- HfPdCu [P4/mmm], (110) surface plane, 4.7 Å thick film: vdW-DF-C09 density of states within about 0.2 eV of the Fermi level 0.626 states/eV per atom
- CaAg₃In [I4mm], (100) surface plane, 6.2 Å thick film: rev-vdW-DF2 work function 3.6 eV
- Cs₂SiH₆ [P3̄m1]: r²SCAN lattice constant a 5.832 Å, lattice constant c 4.911 Å
- Ge9C [Cm], neutral Ge interstitial, 30-atom cell: PBEsol density of states within about 0.4 eV of the Fermi level 0.140 states/eV per atom
- MgPd₂As [Cmcm], (001) surface plane, 7.2 Å thick film: r²SCAN mean distance to the nearest neighbour 2.531 Å, distance between the film's outermost nuclei 6.046 Å, shortest distance between two atoms 2.424 Å
- Mg₂Zn₂Te₃Se [Pm]: HSE06 energy of mixing from MgZnTe2 and MgZnSe2 in the Pm structure 7.099 meV/atom
- Pb2SnS2Se [Pm], neutral Se vacancy (next to 4 Pb and 2 Sn), 24-atom cell, from the pure elements: LDA (remark: doubtful: it includes the strain energy of another functional's geometry) formation energy 2.5 eV
- MgCu₅ [P6/mmm]: HSE03 density of states within about 0.4 eV of the Fermi level 0.280 states/eV per atom
- LaScPd₂Ga₂, (101̄0)-oriented slab, ~12 Å thick, outermost Ga replaced by Zn: HISS work function 4.1 eV
- TiPdGe [P-6m2], neutral Ti-on-Pd antisite, 36-atom cell, from the pure elements: PET-OMat-S (machine-learned potential) formation energy 1.0 eV
- Pb₄CdS₂Te₃ [Cm]: PET-OMat-S (machine-learned potential) volume 31 Å³/atom
- Hf2S3Te [C2/m], sheet, 2 layers: HSE06+D3 ionization potential 5.4 eV
- eta-Ti₃Cu₃O, Ag(Ti) center, 1 of 12 replaced: HSE06 substitution energy 1.4 eV
- Ga5Al3Sb8 [Cm], neutral Sb-on-Ga antisite (site 3 of 5), 48-atom cell, from the pure elements: r²SCAN formation energy 2.1 eV
- Ti2NAs [R3m], (11-20) surface, 4.7 Å film: PBEsol density of states within about 0.2 eV of the Fermi level 0.498 states/eV per atom
- NaSnF₂Cl [P2₁/m]: PBEsol formation energy -2.1 eV/atom
- Mg2Hg2Zn3S7 [Cm]: PBEsol electron effective mass 0.16 m_e
- La2PdNi3As4 [P-4m2]: TM (remark: doubtful: the average over energy may be far from the value at the Fermi level itself, and can even change the other way) density of states within about 0.4 eV of the Fermi level 0.487 states/eV per atom
- Cs₂K₂OsO₄ [C2/m], (010) surface plane, 6.4 Å thick film: r2SCAN+D3(BJ) electron affinity 0.8 eV
- nickel tungstate (NiWO₄) [P2/c], Sb(W) center, with 12.5% antimony: r²SCAN (remark: not the ground state) lattice constant a 4.569 Å, lattice constant b 5.639 Å, lattice constant c 4.920 Å, mean distance from the doped site to its 6 nearest neighbours 1.997 Å, change in volume per atom -0.341 %
- Ti₅Nb [Amm2], (010) surface plane, 4.9 Å thick film: PBEsol density of states within about 0.2 eV of the Fermi level 1.631 states/eV per atom
- Mg₃ZnO₄ [C2/c], In(Zn) center, 1 of 4 replaced: r²SCAN lattice constant a 10.49 Å, lattice constant b 6.051 Å, lattice constant c 5.240 Å, mean distance from the doped site to its 6 nearest neighbours 2.235 Å, change in volume per atom 4.214 %
- Sn₂SSe₃ [Pmn2₁], two-dimensional structure, 1L: HSE06+D3 (remark: doubtful) ionization potential 6.6 eV
- Be₂Hg₂STe₃ [Pmm2]: DSH theoretical widest gap near the Fermi level 1.102 eV, theoretical gap between filled and empty levels 1.102 eV